crystal & space group & system & theory & remark & result \\
\hline
L12 Au$_{3}$Cu & - & shear strain of +3.6% between the [110] and [001] directions & DFT-r2SCAN & - & mean distance to the nearest neighbour 2.800 Å; shortest distance from Cu to its first shell of neighbours 2.800 Å; longest distance from Cu to its first shell of neighbours 2.872 Å \\
tetragonal W-Mo compound W$_{3}$Mo & P4/nmm, #129 & using the Ta$_{3}$Mo cell parameters & DFT-r2SCAN & - & mean distance to the nearest neighbour 2.821 Å; mean distance from the W site to its first shell of neighbours 2.969 Å \\
monoclinic barium silver gold antimonide (Ba$_{2}$AgAuSb$_{2}$) & Pc, #7 & ε = +1% along [100], all other strain components zero & DFT-r2SCAN & - & mean distance to the nearest neighbour 3.058 Å; shortest distance from Sb to its first shell of neighbours 2.763 Å; longest distance from Sb to its first shell of neighbours 2.788 Å \\
YPd5Ga & P4/mmm & on the lattice of YPd5Si & DFT-r2SCAN & - & mean distance to the nearest neighbour 2.590 Å; mean distance from the Ga site to its 8 nearest neighbours 2.491 Å \\
PtPbO4 & I41md, no. 109 & on the lattice of SnPtO4 & DFT-HSE06 & - & mean distance to the nearest neighbour 1.964 Å; mean distance from the Pb site to its 6 nearest neighbours 2.078 Å \\
trigonal TiSeTe & P$\bar{3}$m1, #164 & using the HfSeTe cell parameters & r²SCAN+D3(BJ) & - & mean distance to the nearest neighbour 2.706 Å; mean distance from the Ti site to its 6 nearest neighbours 2.706 Å \\
hexagonal cesium lutetium selenide (CsLuSe$_{2}$) & P6$_{3}$/mmc, #194 & using the CsLuS$_{2}$ cell parameters & DFT-r2SCAN & - & mean distance to the nearest neighbour 2.923 Å; mean distance from the Se site to its 3 nearest neighbours 2.766 Å \\
cubic lithium hexafluorotantalate & Fm$\bar{3}$m, #225 & using the LiVF$_{6}$ cell parameters & DFT-r2SCAN & - & mean distance to the nearest neighbour 1.891 Å; mean distance from the Ta site to its 6 nearest neighbours 1.891 Å \\
monoclinic ZrTeS$_{4}$ & P2/m, #10 & shear strain of +3.6% between the [100] and [010] directions & HSE06+D3 & - & mean distance to the nearest neighbour 2.575 Å; shortest distance from Zr to its first shell of neighbours 2.566 Å; longest distance from Zr to its first shell of neighbours 2.572 Å \\
half-Heusler TaIrGe & - & (110) plane strained biaxially by +2%, remaining dimensions unchanged & DFT-r2SCAN & - & mean distance to the nearest neighbour 2.615 Å; shortest distance from Ge to its first shell of neighbours 2.616 Å; longest distance from Ge to its first shell of neighbours 2.635 Å \\
monoclinic silver cadmium tin sulfide (Ag$_{2}$CdSnS$_{4}$) & Pm, #6 & ε = +4.5% along [100], all other strain components zero & DFT-r2SCAN & - & mean distance to the nearest neighbour 2.464 Å; shortest distance from S to its first shell of neighbours 2.398 Å; longest distance from S to its first shell of neighbours 2.902 Å \\
orthorhombic V-Ru-Pt-Au compound V$_{2}$Ru$_{2}$PtAu$_{3}$ & Fmmm, #69 & - & DFT-r2SCAN & doubtful: two programs disagree under PBEsol & mean distance to the nearest neighbour 2.722 Å \\
tetragonal Mo-Cr compound MoCr$_{7}$ & I4/mmm, #139 & (001) plane strained biaxially by +2%, remaining dimensions unchanged & DFT-r2SCAN & - & mean distance to the nearest neighbour 2.510 Å; shortest distance from Mo to its first shell of neighbours 2.544 Å; longest distance from Mo to its first shell of neighbours 2.544 Å \\
tetragonal barium lutetium oxide (Ba$_{3}$Lu$_{2}$O$_{7}$) & I4/mmm, #139 & (110) plane strained biaxially by +2%, remaining dimensions unchanged & DFT-r2SCAN & - & mean distance to the nearest neighbour 2.326 Å; shortest distance from Ba to its first shell of neighbours 2.673 Å; longest distance from Ba to its first shell of neighbours 3.098 Å \\
orthorhombic titanium zinc germanide (Ti$_{2}$ZnGe$_{3}$) & Amm2, #38 & (100) plane strained biaxially by +2%, remaining dimensions unchanged & DFT-r2SCAN & - & mean distance to the nearest neighbour 2.641 Å; shortest distance from Ti to its first shell of neighbours 2.647 Å; longest distance from Ti to its first shell of neighbours 3.287 Å \\
tetragonal tungsten trioxide & P$\bar{4}$2$_{1}$m, #113 & - & DFT-PBEsol & doubtful & mean distance to the nearest neighbour 1.794 Å; shortest distance from W to its first shell of neighbours 1.774 Å; longest distance from W to its first shell of neighbours 2.111 Å \\